First-principles data

Task: estimate the AM05 result for Sn$_2$Cu$_3$Ni$_3$ in R$\bar{3}$m (at 8 GPa).
Answer: density of electronic states g(E) within roughly 0.2 eV on either side of the Fermi level 0.405 states/eV per atom

Task: estimate the DFT-LDA result for PdTi$_3$Si$_4$ in Pm (+2% biaxial strain in the (001) plane).
Answer: density of electronic states g(E) within roughly 0.2 eV on either side of the Fermi level 0.682 states/eV per atom

Q: What does rSCAN give for PdTaGe in P4/nmm (on the lattice of VPdGe)?
A: The density of electronic states g(E) within roughly 0.2 eV on either side of the Fermi level is 0.545 states/eV per atom.

Q: What does revTPSS give for half-Heusler CoMnTe?
A: The density of electronic states g(E) within roughly 0.2 eV on either side of the Fermi level is 0.398 states/eV per atom, the average band velocity magnitude at E$_F$ is 4.868 10⁵ m/s, the spin polarisation near the Fermi level is 99.98 % and the maximum site-projected spin moment is 3.552 μ_B.